First-principles data

| Compound | Space group | Functional | Result |
|---|---|---|---|
| Sc6CoSe2 | P-62m | r²SCAN | logarithmic volume derivative of the magnetic moment 2.88; bulk modulus B 78.0 GPa |
| SrLaCoO4 | Cmcm, No. 63 | r2SCAN+U | main component Vzz of the EFG tensor at Sr -2.35 ×10²¹ V/m²; Sr-site field-gradient asymmetry parameter 0.28; magnitude of e²qQ/h at the Sr site 17.3 MHz; Sr NQR frequency ν_NQR (highest line) 2.87 MHz; main component Vzz of the EFG tensor at La -7.93 ×10²¹ V/m²; La-site field-gradient asymmetry parameter 0.26 |